DFT results

r2SCAN run on Sc2CuSe (P2_1/m), point defect S_{Se}, 1-in-8 replacement finished: substitution energy = -0.62 eV
PBEsol run on Mg2Si2P3As (C2), point defect Sb_{As}, 1-in-8 replacement finished: substitution energy = 0.78 eV
LDA run on hexagonal Sb2Te, point defect Co_{Sb} (site 3 of 3), 1-in-24 replacement finished: substitution energy = 1.73 eV
r²SCAN+rVV10 run on Ti4Mn3Rh (Pmmm), point defect Re_{Mn} (site 1 of 2), 1-in-12 replacement (remark: doubtful) finished: substitution energy = -0.41 eV
r²SCAN+rVV10+SOC run on PbGeTeO6 (P312), vanadium at the Te position, 1-in-6 replacement finished: substitution energy = -3.13 eV
r2SCAN run on CaMgTi2O6 (R3), point defect Ag_{Mg}, 1-in-4 replacement finished: substitution energy = 6.64 eV
PET-OMat-S (machine-learned potential) run on D024 TiPt3 (P6_3/mmc), point defect Lu_{Ti} (site 2 of 2), 1-in-8 replacement finished: substitution energy = -0.95 eV
HSE06 run on Nb2TiMoC4 (I-4m2), point defect Fe_{Mo}, 1-in-4 replacement (remark: doubtful: it includes the strain energy of another functional's geometry) finished: substitution energy = 1.40 eV
MACE-MPA-0 (machine-learned potential) run on Mn3Ga (P2_1/m), point defect Pb_{Ga}, 1-in-8 replacement (remark: doubtful) finished: substitution energy = 2.04 eV
HSE06 run on Mg3HgTe4 (P-43m), Br substituting for Te, 1 in 16 finished: substitution energy = 0.30 eV
LDA run on Sc2AsSb (P63/mmc), Bi substituting for Sb, 1 in 8 (remark: doubtful: it includes the strain energy of another functional's geometry) finished: substitution energy = 0.45 eV
r²SCAN+rVV10 run on FeGa3 (P42/mnm), In substituting for Ga (3-fold site), 1 in 24 finished: substitution energy = 0.53 eV
OFR2 run on ScZr5Ru4 (P4/mmm), point defect Na_{Zr} (site 3 of 3), 1-in-20 replacement (remark: doubtful: it includes the strain energy of another functional's geometry) finished: substitution energy = 2.69 eV
LDA run on In3Ga3As4Sb2 (Pmm2), Sn substituting for Sb (next to 4 In), 1 in 4 (remark: doubtful: it includes the strain energy of another functional's geometry) finished: substitution energy = 0.41 eV
MS-B86bl run on NaCN4H3O (Pmma), point defect P_{C}, 1-in-4 replacement (remark: doubtful: it includes the strain energy of another functional's geometry) finished: substitution energy = 1.99 eV
PET-OMat-S (machine-learned potential) run on HInO2 (P2_13), point defect Cd_{In}, 1-in-8 replacement finished: substitution energy = 2.11 eV
LDA run on C3N (Cmmm), point defect P_{C} (site 2 of 2), 1-in-24 replacement (remark: doubtful: it includes the strain energy of another functional's geometry) finished: substitution energy = 3.34 eV
SevenNet-0 (machine-learned potential) run on TiS2 (I4_1/amd), point defect Mn_{Ti}, 1-in-8 replacement finished: substitution energy = 2.61 eV
r²SCAN+SOC run on Al2SiSe (I-42d), Ge substituting for Si, 1 in 8 finished: substitution energy = -0.27 eV
WC run on BaAgTeF (P4/nmm), point defect Li_{Ag}, 1-in-8 replacement (remark: doubtful: it includes the strain energy of another functional's geometry) finished: substitution energy = -1.61 eV
PET-OMat-S (machine-learned potential) run on LaYAl2 (Fm-3m), Zn substituting for Al, 1 in 16 finished: substitution energy = 0.02 eV
PET-OMAD-S (machine-learned potential) run on Nb2W2S5Se3 (P1), point defect Te_{Se} (site 3 of 3), 1-in-6 replacement (remark: doubtful: it includes the strain energy of another functional's geometry) finished: substitution energy = 0.83 eV
r2SCAN run on Heusler ScAu2Al, point defect Cd_{Al}, 1-in-8 replacement finished: substitution energy = 0.32 eV
PET-OMat-S (machine-learned potential) run on Mg6LaIn2 (P4/mmm), point defect Ga_{In}, 1-in-8 replacement finished: substitution energy = -0.25 eV